DFT results

We ran rev-vdW-DF2//r2SCAN+rVV10 on the removal of one surface atom as AlF3(g) on initially bare AlN(10-10), after adsorbing 19.4 F per nm² (0.93 nm² cell) (remark: not checked against measurements; a rebuilt layer, which a real surface needn't reach; an upper bound) and found that its removal energy of the most easily removed site found, with surface species providing any ligands is 2.71 eV. When the removal of one surface atom as SiF4(g) on Si(110), with one H on each top Si atom, after replacing 4.8 H per nm² by F (1.25 nm² cell) is calculated with HSE06//r2SCAN+rVV10 (remark: not checked against measurements; an upper bound), the removal energy of the most easily removed site found, with surface species providing any ligands is 4.10 eV. We ran rev-vdW-DF2//r2SCAN+rVV10 on the removal of one surface atom as MoF6(g) on MoS₂ monolayer with an F adatom density of 11.5 nm⁻² (A = 1.40 nm² per surface cell) (remark: not checked against measurements; a rebuilt layer, which a real surface needn't reach; an upper bound; its electronic state is in doubt) and found that its removal energy of the most easily removed site found, with surface species providing any ligands is 3.03 eV. When the removal of one surface atom as H2O(g) on rearranged form of bare β-Ga2O3(010), after adsorbing 5.1 HCl per nm² (1.37 nm² cell) is calculated with r2SCAN+rVV10 (remark: not checked against measurements; a rebuilt layer, which a real surface needn't reach; an upper bound), the removal energy of the most easily removed site found, with surface species providing any ligands is 2.51 eV. When the removal of one surface atom as SiF4(g) on α-cristobalite SiO₂(101) surface carrying 4.9 fluorine atoms per nm² on which 0.6 oxygen atoms per nm² have then been exchanged for 2 F apiece (A = 1.63 nm² per surface cell) is calculated with r2SCAN+rVV10 (remark: not checked against measurements; an upper bound), the removal energy of the most easily removed site found, with surface species providing any ligands is 5.17 eV. We ran r2SCAN+rVV10 on the removal of one surface atom as CO(g) on initially bare diamond(100), with symmetric dimers (2×1), after adsorbing 7.9 O per nm² (1.01 nm² cell) (remark: not checked against measurements; a rebuilt layer, which a real surface needn't reach; an upper bound; its electronic state is in doubt; r2SCAN+rVV10's magnetism here may be an artefact) and found that its removal energy of the most easily removed site found, with surface species providing any ligands is 2.51 eV. We ran HSE06//r2SCAN+rVV10 on the removal of one surface atom as GeCl(g) on (2×1)-reconstructed Si₀.₅Ge₀.₅(100) surface with every dimer atom capped by a single Cl, after adsorbing 6.5 × 10¹⁴ O atoms/cm² (A = 1.23 nm² per surface cell) (remark: not checked against measurements; a rebuilt layer, which a real surface needn't reach; an upper bound; one random arrangement of the alloy) and found that its removal energy of the most easily removed site found, with surface species providing any ligands is 1.85 eV. When the removal of one surface atom as Mo(g) on Mo(100) surface carrying 2.5 adsorbed fluorine atoms per nm², with no termination before adsorption (A = 0.79 nm² per surface cell) is calculated with r2SCAN+rVV10 (remark: not checked against measurements; a rebuilt layer, which a real surface needn't reach; an upper bound; r2SCAN+rVV10's magnetism here may be an artefact), the removal energy of the most easily removed site found, with surface species providing any ligands is 6.33 eV. When the removal of one surface atom as H2O(g) on hydroxylated wz-ZnO(0001) with a bridging OH density of 5.6 nm⁻², after HF adsorption to 0.9 nm⁻² (A = 1.08 nm² per surface cell) is calculated with r2SCAN+rVV10 (remark: not checked against measurements; a rebuilt layer, which a real surface needn't reach; an upper bound; the polar slab has an unscreened field), the removal energy of the most easily removed site found, with surface species providing any ligands is 1.34 eV. We ran rev-vdW-DF2//r2SCAN+rVV10 on the removal of one surface atom as HfCl4(g) on otherwise bare amorphous HfO₂ slab carrying 10.0 adsorbed HCl per nm² (A = 1.20 nm² per surface cell) (remark: not checked against measurements; a rebuilt layer, which a real surface needn't reach; an upper bound; one patch of a glass that a learned potential made) and found that its removal energy of the most easily removed site found, with surface species providing any ligands is 1.28 eV. When the removal of one surface atom as Cu(g) on Cu(111) surface carrying 4.6 adsorbed oxygen atoms per nm², with no termination before adsorption (A = 0.66 nm² per surface cell) is calculated with r2SCAN+rVV10 (remark: not checked against measurements; an upper bound), the removal energy of the most easily removed site found, with surface species providing any ligands is 5.24 eV. When the removal of one surface atom as InCl3(g) on (111) surface of cubic bixbyite In₂O₃, initially clean, after substitution of 2 Cl for each of 1.7 O atoms per nm² (A = 1.78 nm² per surface cell) is calculated with RPBE//r2SCAN+rVV10 (remark: not checked against measurements; an upper bound), the removal energy of the most easily removed site found, with surface species providing any ligands is 3.10 eV. When the removal of one surface atom as Al(g) on Al(111) surface carrying 1.2 adsorbed iodine atoms per nm², with no termination before adsorption (A = 0.83 nm² per surface cell) is calculated with r2SCAN+rVV10 (remark: not checked against measurements; an upper bound), the removal energy of the most easily removed site found, with surface species providing any ligands is 4.11 eV. We ran rev-vdW-DF2//r2SCAN+rVV10 on the removal of one surface atom as H2O(g) on otherwise bare amorphous InGaZnO₄ slab carrying 7.7 adsorbed HBr per nm² (A = 1.16 nm² per surface cell) (remark: not checked against measurements; a rebuilt layer, which a real surface needn't reach; an upper bound; one patch of a glass that a learned potential made) and found that its removal energy of the most easily removed site found, with surface species providing any ligands is 1.45 eV. When the removal of one surface atom as RuO2F2(g) on Ru(0001), with a quarter layer of O in hcp hollows (2×2), after adsorbing 11.9 F per nm² (1.01 nm² cell) is calculated with RPBE//r2SCAN+rVV10 (remark: not checked against measurements; a rebuilt layer, which a real surface needn't reach; an upper bound), the removal energy of the most easily removed site found, with surface species providing any ligands is 3.67 eV. We ran RPBE//r2SCAN+rVV10 on the removal of one surface atom as WO3(g) on W(110) surface carrying 28.3 adsorbed oxygen atoms per nm², with no termination before adsorption (A = 0.85 nm² per surface cell) (remark: not checked against measurements; a rebuilt layer, which a real surface needn't reach; an upper bound) and found that its removal energy of the most easily removed site found, with surface species providing any ligands is 4.50 eV. When the removal of one surface atom as AlCl3(g) on Cl-substituted α-Al₂O₃(0001) (initially bare, 2.9 O replaced per nm², 2 Cl per replaced O) (A = 1.37 nm² per surface cell) is calculated with r2SCAN+rVV10 (remark: not checked against measurements; an upper bound), the removal energy of the most easily removed site found, with surface species providing any ligands is 5.14 eV. When the removal of one surface atom as GaCl3(g) on initially bare GaN(10-10), after adsorbing 4.1 HCl per nm² (0.99 nm² cell) is calculated with rev-vdW-DF2//r2SCAN+rVV10 (remark: not checked against measurements; an upper bound), the removal energy of the most easily removed site found, with surface species providing any ligands is 6.11 eV. When the removal of one surface atom as H2O(g) on HF-dosed m-ZrO₂(1̄11), initially clean, at an uptake of 10.5 HF nm⁻² (A = 1.33 nm² per surface cell) is calculated with HSE06//r2SCAN+rVV10 (remark: not checked against measurements; a rebuilt layer, which a real surface needn't reach; an upper bound), the removal energy of the most easily removed site found, with surface species providing any ligands is 0.80 eV. We ran r2SCAN+rVV10 on the removal of one surface atom as TiF4(g) on initially clean TiN(100) after adsorption of 16.8 F atoms per nm² (A = 0.71 nm² per surface cell) (remark: not checked against measurements; a rebuilt layer, which a real surface needn't reach; an upper bound; the slab may be too thin) and found that its removal energy of the most easily removed site found, with surface species providing any ligands is 5.21 eV. When the removal of one surface atom as CH4(g) on 4H-SiC(0001), with one H on each top Si atom, after adsorbing 2.0 H per nm² (A = 0.98 nm² per surface cell) is calculated with rev-vdW-DF2//r2SCAN+rVV10 (remark: not checked against measurements; a rebuilt layer, which a real surface needn't reach; an upper bound; on the hexagonally stacked one of this polytype's two terraces), the removal energy of the most easily removed site found, with surface species providing any ligands is 2.94 eV. We ran rev-vdW-DF2//r2SCAN+rVV10 on the removal of one surface atom as PF3(g) on initially clean InP(110) after adsorption of 10.9 F atoms per nm² (A = 1.47 nm² per surface cell) (remark: not checked against measurements; a rebuilt layer, which a real surface needn't reach; an upper bound) and found that its removal energy of the most easily removed site found, with surface species providing any ligands is 1.23 eV. We ran rev-vdW-DF2//r2SCAN+rVV10 on the removal of one surface atom as Ni(g) on Ni(111) surface carrying 4.8 adsorbed chlorine atoms per nm², with no termination before adsorption (A = 0.62 nm² per surface cell) (remark: not checked against measurements; an upper bound; its electronic state is in doubt) and found that its removal energy of the most easily removed site found, with surface species providing any ligands is 5.68 eV. We ran rev-vdW-DF2//r2SCAN+rVV10 on the removal of one surface atom as Ni(g) on initially clean NiAl(110) after adsorption of 26.0 H atoms per nm² (A = 0.92 nm² per surface cell) (remark: not checked against measurements; a rebuilt layer, which a real surface needn't reach; an upper bound) and found that its removal energy of the most easily removed site found, with surface species providing any ligands is 5.49 eV.